[HSE06] ZnRhCuSi in F4̄3m, #216 (remark: doubtful: the cell is unstable against strain in DFT): elastic stiffness coefficient c11 = 149.5 GPa, elastic stiffness coefficient c12 = 181.3 GPa, elastic stiffness coefficient c44 = 58.32 GPa